Calculated properties

We ran HSE06 on T2-MgAl2C2 (P-3m1, trigonal) ((11-20) plane strained biaxially by -2.4%, remaining dimensions unchanged) and found that its calculated direct gap Eg,dir is 3.813 eV.

When Mg4GeSiO8 (P3m1, trigonal) is calculated with SevenNet-l3i5 (machine-learned potential), the lowest zone-center optical phonon frequency (negative if imaginary) is 131.6 cm⁻¹.

When In3GaP4 (Pm, monoclinic) is calculated with PBEsol+D3(BJ) (remark: doubtful: it includes the strain energy of another functional's geometry), the formation energy from the elements is -0.17 eV per atom.

When InAlN2 (P3m1, trigonal) (under biaxial strain of -0.75% in the (0001) plane) is calculated with LDA, the calculated electronic band gap is 1.04 eV. When Al0.5In0.5N (alloy, wurtzite, P63mc) is measured, the optical gap is 2.56 eV (film, sputtered on sapphire, degenerate n-type 10^20-10^21 cm-3, Burstein-Moss shifted).